DFT results

## orthorhombic niobium vanadium oxide (Nb2VO4) (Pnnm, No. 58), double counting: following, bands: r2scan, kelvin: 600, wavelength: 633
r²SCAN+DMFT at 600 K with no U on the anions, paramagnetic, at long wavelengths results
long-wavelength refractive index from DMFT: 3.11

## monoclinic titanium tantalum oxide (TiTaO4) (Pc, No. 7), double counting: following, bands: r2scan, kelvin: 600, wavelength: 633
r²SCAN+DMFT at 600 K with no U on the anions, paramagnetic, at long wavelengths results
long-wavelength refractive index from DMFT: 2.89

## rhombohedral nickel titanium oxide (Ni5Ti3O12) (R3, No. 146), double counting: fixed, bands: r2scan, kelvin: 600, wavelength: 633
r²SCAN+DMFT at 600 K with no U on the anions and a fixed double counting, paramagnetic, at long wavelengths results
long-wavelength refractive index from DMFT: 3.11

## Ta2VO6 (P42/mnm), u: 4.0, double counting: following, bands: r2scan, kelvin: 600, wavelength: 633
r²SCAN+DMFT at 600 K with U = 4 eV and no U on the anions, paramagnetic, at long wavelengths results
long-wavelength refractive index from DMFT: 2.35

## Ni3TeO6 (R3), double counting: following, bands: r2scan, kelvin: 600, wavelength: 633
r²SCAN+DMFT at 600 K with no U on the anions, paramagnetic, at long wavelengths results
long-wavelength refractive index from DMFT: 2.06

## orthorhombic niobium vanadium oxide (Nb5V4O12) (Pmn2_1, No. 31), double counting: following, bands: r2scan, kelvin: 600, wavelength: 633
r²SCAN+DMFT at 600 K with no U on the anions, paramagnetic, at long wavelengths results
long-wavelength refractive index from DMFT: 3.17